DFT results

Task: estimate the HSE06 (partly with r2SCAN force constants) + T-matrix and Boltzmann transport result for the Ti_Ga defect in alpha-gallia (R-3c) (net charge +1 per defect, number density 1 x 10^20/cm^3, scattering by free charge carriers excluded) (remark: the same calculation in r2SCAN missed its lab check on dopants that give free carriers; the defect's scattering is probably a little low).
Answer: mean phonon-defect scattering rate from the force-constant change alone (1.5 THz) 0.25 ns⁻¹, mean phonon-defect scattering rate from the force-constant change alone (2 THz) 1.1 ns⁻¹, mean phonon-defect scattering rate from the force-constant change alone (3 THz) 12 ns⁻¹, mean phonon-defect scattering rate from the force-constant change alone (4 THz) 37 ns⁻¹, mean phonon-defect scattering rate from the force-constant change alone (6 THz) 26 ns⁻¹ and mean phonon-defect scattering rate from the force-constant change alone (8 THz) 66 ns⁻¹

Task: estimate the HSE06 (partly with r2SCAN force constants) + T-matrix and Boltzmann transport result for Er on Si's site in 4H-SiC (P63mc) (4H polytype, quasi-cubic (k) Si site, charge -1, no free-carrier scattering, 1e20 defects/cm³) (remark: the same calculation in r2SCAN missed its lab check on dopants that give free carriers; the defect's scattering is probably a little low; from a small supercell, whose images affect the defect strongly).
Answer: mean phonon-defect scattering rate from the force-constant change alone (2 THz) 0.46 ns⁻¹, mean phonon-defect scattering rate from the force-constant change alone (3 THz) 3.0 ns⁻¹, mean phonon-defect scattering rate from the force-constant change alone (4 THz) 15 ns⁻¹, mean phonon-defect scattering rate from the force-constant change alone (6 THz) 330 ns⁻¹, mean phonon-defect scattering rate from the force-constant change alone (8 THz) 120 ns⁻¹ and mean phonon-defect scattering rate from the force-constant change alone (12 THz) 51 ns⁻¹

Task: estimate the r2SCAN + T-matrix and Boltzmann transport result for Br substituting for As in GaAs (gallium monoarsenide) (charge +2, defect conc. 1E20 cm-3, w/o free-carrier scattering) (remark: this method missed its lab check on dopants that give free carriers; the defect's scattering is probably a little low).
Answer: mean phonon-defect scattering rate from the force-constant change alone (0.5 THz) 0.053 ns⁻¹, mean phonon-defect scattering rate from the force-constant change alone (1 THz) 1.1 ns⁻¹, mean phonon-defect scattering rate from the force-constant change alone (1.5 THz) 9.4 ns⁻¹, mean phonon-defect scattering rate from the force-constant change alone (2 THz) 38 ns⁻¹, mean phonon-defect scattering rate from the force-constant change alone (3 THz) 66 ns⁻¹ and mean phonon-defect scattering rate from the force-constant change alone (4 THz) 91 ns⁻¹

Q: What does PBEsol (partly with r2SCAN force constants) + T-matrix and Boltzmann transport give for the Alᵢ defect in ZB indium(III) phosphide (net charge +3 per defect, number density 1 x 10^20/cm^3, scattering by free charge carriers excluded) (remark: the same calculation in r2SCAN missed its lab check on dopants that give free carriers; the defect's scattering is probably a little low)?
A: The mean phonon-defect scattering rate from the force-constant change alone (0.5 THz) is 0.015 ns⁻¹, the mean phonon-defect scattering rate from the force-constant change alone (1 THz) is 1.1 ns⁻¹, the mean phonon-defect scattering rate from the force-constant change alone (1.5 THz) is 56 ns⁻¹, the mean phonon-defect scattering rate from the force-constant change alone (2 THz) is 81 ns⁻¹ and the mean phonon-defect scattering rate from the force-constant change alone (3 THz) is 100 ns⁻¹.

Q: What does r2SCAN + T-matrix and Boltzmann transport give for the Nb_Al defect in sapphire (aluminium oxide) (net charge +2 per defect, number density 1 x 10^20/cm^3, scattering by free charge carriers excluded) (remark: this method missed its lab check on dopants that give free carriers; the defect's scattering is probably a little low)?
A: The mean phonon-defect scattering rate from the force-constant change alone (2 THz) is 0.52 ns⁻¹, the mean phonon-defect scattering rate from the force-constant change alone (3 THz) is 3.0 ns⁻¹, the mean phonon-defect scattering rate from the force-constant change alone (4 THz) is 11 ns⁻¹, the mean phonon-defect scattering rate from the force-constant change alone (6 THz) is 160 ns⁻¹, the mean phonon-defect scattering rate from the force-constant change alone (8 THz) is 150 ns⁻¹ and the mean phonon-defect scattering rate from the force-constant change alone (12 THz) is 170 ns⁻¹.

Q: What does HSE06 (partly with r2SCAN force constants) + T-matrix and Boltzmann transport give for the Ti_B defect in cubic boron monoarsenide (1 × 10²⁰ cm⁻³ neutral defects, each with 1 unpaired electron and Ti off the site, effectively an interstitial with an adjacent vacancy) (remark: the same calculation in r2SCAN missed its lab check; leaves out scattering by the defect's spin or reorientation; rough, as its electronic state depends on the k-points)?
A: The mean phonon-defect scattering rate from the force-constant change alone (1.5 THz) is 2.5 ns⁻¹, the mean phonon-defect scattering rate from the force-constant change alone (2 THz) is 16 ns⁻¹, the mean phonon-defect scattering rate from the force-constant change alone (3 THz) is 190 ns⁻¹, the mean phonon-defect scattering rate from the force-constant change alone (4 THz) is 140 ns⁻¹, the mean phonon-defect scattering rate from the force-constant change alone (6 THz) is 150 ns⁻¹ and the mean phonon-defect scattering rate from the force-constant change alone (8 THz) is 130 ns⁻¹.

Task: estimate the PBEsol (partly with r2SCAN force constants) + T-matrix and Boltzmann transport result for Al on Si's site in zinc-blende GeSi (F-43m) (ordered model, charge -1, no free-carrier scattering, 1e20 defects/cm³) (remark: the same calculation in r2SCAN missed its lab check on dopants that give free carriers; the change in the bonds probably reaches beyond the atoms calculated; the real, disordered material conducts heat much less well).
Answer: mean phonon-defect scattering rate from the force-constant change alone (0.5 THz) 0.0043 ns⁻¹, mean phonon-defect scattering rate from the force-constant change alone (1 THz) 0.076 ns⁻¹, mean phonon-defect scattering rate from the force-constant change alone (1.5 THz) 0.51 ns⁻¹, mean phonon-defect scattering rate from the force-constant change alone (2 THz) 4.7 ns⁻¹, mean phonon-defect scattering rate from the force-constant change alone (3 THz) 43 ns⁻¹ and mean phonon-defect scattering rate from the force-constant change alone (4 THz) 25 ns⁻¹